DFT results

GeLa2Ni3 [P-6m2, hexagonal], (0001) biaxial strain, ε = +1% by DFT (PBEsol) → frequency of the lowest Γ-point optical mode (negative values denote imaginary frequencies) 76.83 cm^-1
Cu2GeSTe3Zn [Cm, monoclinic], +3.6% axial strain along [010] at fixed cross-section by r2SCAN meta-GGA → frequency of the lowest Γ-point optical mode (negative values denote imaginary frequencies) 61.80 cm^-1
chalcopyrite As2MgSi by HSE06 hybrid DFT → frequency of the lowest Γ-point optical mode (negative values denote imaginary frequencies) 84.03 cm^-1
S5SeZr3 [R3, rhombohedral] by rVV10 → frequency of the lowest Γ-point optical mode (negative values denote imaginary frequencies) 59.37 cm^-1
SrSiN2 [Cmce] by DFT (PBEsol) → frequency of the lowest Γ-point optical mode (negative values denote imaginary frequencies) 84.05 cm^-1, average ε_∞ 4.870, mean long-wavelength refractive index 2.207
Cu8NiPt3 [P-3m1, trigonal] by HSE06 hybrid DFT → frequency of the lowest Γ-point optical mode (negative values denote imaginary frequencies) 80.05 cm^-1
C4SiTiW2 [P3m1, trigonal] by r2SCAN meta-GGA → frequency of the lowest Γ-point optical mode (negative values denote imaginary frequencies) 67.82 cm^-1
GeIrMgSc [F-43m, cubic] by DFT (PBEsol) → frequency of the lowest Γ-point optical mode (negative values denote imaginary frequencies) 122.7 cm^-1, lattice thermal conductivity (κ_xx + κ_yy + κ_zz)/3 at 300 K 3.243 W/(m·K), κ_l,avg (300 K, no isotope scattering) 3.272 W/(m·K)
HgMg2Te4Zn [Pmm2, orthorhombic], same cell size and shape as Cd2HgZnTe4 by N12 → frequency of the lowest Γ-point optical mode (negative values denote imaginary frequencies) 29.10 cm^-1
BaInPd [P-6m2, hexagonal] by DFT (PBEsol) → frequency of the lowest Γ-point optical mode (negative values denote imaginary frequencies) 57.42 cm^-1
ZnGa4P4S [R3m] by r2SCAN meta-GGA → frequency of the lowest Γ-point optical mode (negative values denote imaginary frequencies) 57.56 cm^-1, average ε_∞ 8.531, mean long-wavelength refractive index 2.921
Ag2S2SiTe [Imm2, orthorhombic] by DFT (PBEsol) → frequency of the lowest Γ-point optical mode (negative values denote imaginary frequencies) 35.61 cm^-1, lattice thermal conductivity (κ_xx + κ_yy + κ_zz)/3 at 300 K 0.978 W/(m·K), κ_l,avg (300 K, no isotope scattering) 0.986 W/(m·K)
Hg5S2Te3 [Imm2, orthorhombic] by Stillinger-Weber (force field) → frequency of the lowest Γ-point optical mode (negative values denote imaginary frequencies) 34.34 cm^-1
Au2HfTi [P4mm, tetragonal] by r2SCAN meta-GGA → frequency of the lowest Γ-point optical mode (negative values denote imaginary frequencies) 96.22 cm^-1
MoN2Ti [Pnnm, orthorhombic] by PET-MAD-S 1.6 (machine-learned potential) → frequency of the lowest Γ-point optical mode (negative values denote imaginary frequencies) -161.6 cm^-1
Ba2O6TaTl [Fm-3m, cubic] by SevenNet-l3i5 (machine-learned potential) → frequency of the lowest Γ-point optical mode (negative values denote imaginary frequencies) -88.23 cm^-1